| Crystal | Space group | System | Theory | Remark | Result |
|---|---|---|---|---|---|
| WC | P-6m2 | WC-type structure, in biaxial tension in (10-10), equal strains in the plane, free along its normal | r²SCAN | past the first instability in r2SCAN | effective elastic constant of the slowest sound wave at a biaxial strain of 12% -322.0 GPa; effective elastic constant of the slowest sound wave at a biaxial strain of 14% -225.3 GPa |
| CdTe | #216 | in uniaxial strain normal to (110), lateral lattice held | r²SCAN | past the first instability in r2SCAN | smallest Christoffel matrix eigenvalue ρv² over all directions at 18% tensile strain 1.5 GPa |
| TaN | #189 | ε-phase structure, in shear on (01-10) along [2-1-10], other stresses relaxed | r²SCAN | - | ρv² of the slowest elastic wave under 24.5% shear strain 18.9 GPa |
| ScN | Fm-3m | in shear on (110) along [1-10], other stresses relaxed | r²SCAN | past the first instability in r2SCAN | ρv² of the slowest elastic wave under 7% shear strain 120.3 GPa; ρv² of the slowest elastic wave under 14% shear strain 79.7 GPa; ρv² of the slowest elastic wave under 24.5% shear strain 14.9 GPa |